{"compound": "quartz (silica)", "space_group": "P3₂21, no. 154", "system": "Sb-on-Si substitution (Sb_Si), charge 0, spin 1/2, about C1 symmetry, nucleus: O with 1 Si at 1.61 Å and 1 Sb at 1.91 Å, 1.91 Å from the atom with the most spin", "method": "r2SCAN on HSE06 geometries", "¹⁷O CQ [MHz]": -6.47, "spin density integrated over the atom's Voronoi cell [electrons]": 0.022}
{"compound": "alpha-Al2O3", "space_group": "R-3c", "system": "vacancy of O next to a vacancy of O, charge +1, spin 1/2, about Ci symmetry, nucleus: O with 4 Al at 1.87 to 1.96 Å, 3.22 Å from the atom with the most spin, mean of 2 alike", "method": "r2SCAN on HSE06 geometries", "¹⁷O CQ [MHz]": 2.81, "spin density integrated over the atom's Voronoi cell [electrons]": 0.024}